L12 Ru₃Nb, aluminum replacing niobium, 12.5% Al substitution / DFT (r2SCAN) / density of states N(E) averaged over approximately EF ± 0.4 eV: 1.075 states/eV per atom
Ru₆Nb₂TaTi₃ (P3̄m1, no. 164) / r2SCAN+SOC / density of states N(E) averaged over approximately EF ± 0.4 eV: 1.065 states/eV per atom
Al₂Cu₂Co (I4/mmm, no. 139) / DFT (r2SCAN) / density of states N(E) averaged over approximately EF ± 0.4 eV: 0.446 states/eV per atom / spin polarization ratio near the Fermi energy: -20.34 % / largest local magnetic moment (spin contribution): 1.849 Bohr magnetons
NiTi₂ (Fd3̄m, no. 227), molybdenum replacing titanium (6-fold site), on 1 of 16 sublattice sites / hybrid DFT (HSE06) / density of states N(E) averaged over approximately EF ± 0.4 eV: 0.619 states/eV per atom
Al₄Ga₃AgCa₂ (P4̄m2, no. 115), neutral interstitial aluminum, calculated in a cell of 30 atoms / hybrid DFT (HSE06) / density of states N(E) averaged over approximately EF ± 0.4 eV: 0.206 states/eV per atom
Co₇Hf₄Ge₆ (Im3̄m, no. 229), iridium replacing cobalt (6-fold site), on 1 of 14 sublattice sites / hybrid DFT (HSE06) / density of states N(E) averaged over approximately EF ± 0.4 eV: 0.350 states/eV per atom
Ba2AgZn3Sn4 (P-4m2), neutral Ba interstitial, 30-atom cell / DFT (r2SCAN) / density of states N(E) averaged over approximately EF ± 0.4 eV: 0.306 states/eV per atom
Sc2Pt4AlGe (Amm2), Ni substituting for Pt (next to 1 Al, 2 Ge, 4 Pt and 4 Sc), 1 in 12 / r2SCAN+rVV10 / density of states N(E) averaged over approximately EF ± 0.4 eV: 0.303 states/eV per atom
In₃La₁₂Mg (P4/mmm, no. 123) / hybrid DFT (HSE06) / density of states N(E) averaged over approximately EF ± 0.4 eV: 1.063 states/eV per atom
Ga₂Pd₅YLa (P4/mmm, no. 123), silicon replacing gallium, on 1 of 8 sublattice sites / DFT (r2SCAN) / density of states N(E) averaged over approximately EF ± 0.4 eV: 0.461 states/eV per atom
AlWMo₂Nb₂ (Cm, no. 8) / revTPSS / density of states N(E) averaged over approximately EF ± 0.4 eV: 0.824 states/eV per atom
MgCa₅ (P6̄m2, no. 187), silver replacing magnesium, on 1 of 4 sublattice sites / hybrid DFT (HSE06) / density of states N(E) averaged over approximately EF ± 0.4 eV: 0.872 states/eV per atom
Pd3Au2Al (C2/m), neutral Au vacancy (site 3 of 3), 36-atom cell / HSE12s / density of states N(E) averaged over approximately EF ± 0.4 eV: 0.224 states/eV per atom
GaNiV (P6₃/mmc, no. 194), neutral gallium on the nickel site, calculated in a cell of 36 atoms / hybrid DFT (HSE06) / density of states N(E) averaged over approximately EF ± 0.4 eV: 0.561 states/eV per atom
SnZn₂Mg₃ (P4/mmm, no. 123) / HSEsol (remark: doubtful) / density of states N(E) averaged over approximately EF ± 0.4 eV: 0.275 states/eV per atom
Rh₄FeZrMg₂ (P4/mmm, no. 123), calcium replacing magnesium (site 2 of 2), on 1 of 8 sublattice sites / DFT (r2SCAN) / density of states N(E) averaged over approximately EF ± 0.4 eV: 0.281 states/eV per atom / spin polarization ratio near the Fermi energy: -4.16 % / cell spin magnetic moment: 17.27 Bohr magnetons / largest local magnetic moment (spin contribution): 3.512 Bohr magnetons
Al₃Ru₄Mo (I4/mmm, no. 139) / v2-sregTM / density of states N(E) averaged over approximately EF ± 0.4 eV: 0.460 states/eV per atom
RhVSb (F4̄3m, no. 216) / hybrid DFT (HSE06) / density of states N(E) averaged over approximately EF ± 0.4 eV: 0.509 states/eV per atom / spin polarization ratio near the Fermi energy: 27.85 % / largest local magnetic moment (spin contribution): 1.703 Bohr magnetons
La3TiAl2O9 (Cmmm), neutral Al vacancy, 30-atom cell / DFT (r2SCAN) / density of states N(E) averaged over approximately EF ± 0.4 eV: 0.074 states/eV per atom / spin polarization ratio near the Fermi energy: -28.21 % / cell spin magnetic moment: 1 Bohr magnetons / largest local magnetic moment (spin contribution): 0.578 Bohr magnetons
MnFeBr4 (R-3m), S substituting for Br (next to 3 Mn), 1 in 16 / DFT (LDA) / density of states N(E) averaged over approximately EF ± 0.4 eV: 0.697 states/eV per atom / spin polarization ratio near the Fermi energy: -53.97 % / cell spin magnetic moment: 35.19 Bohr magnetons / largest local magnetic moment (spin contribution): 4.450 Bohr magnetons
A15 Mo3Sn (Pm-3n), Ta substituting for Mo, 1 in 24 / HSEsol / density of states N(E) averaged over approximately EF ± 0.4 eV: 0.459 states/eV per atom
Sn3Ge2Se10 (P-3m1) / rVV10 / density of states N(E) averaged over approximately EF ± 0.4 eV: 0.348 states/eV per atom
InNi₂CoSb (P6̄m2, no. 187), cadmium replacing indium, on 1 of 6 sublattice sites / DFT-PBEsol / density of states N(E) averaged over approximately EF ± 0.4 eV: 0.840 states/eV per atom
Ru₃Zr₂Hf (P3̄m1, no. 164) / DFT (r2SCAN) / density of states N(E) averaged over approximately EF ± 0.4 eV: 0.280 states/eV per atom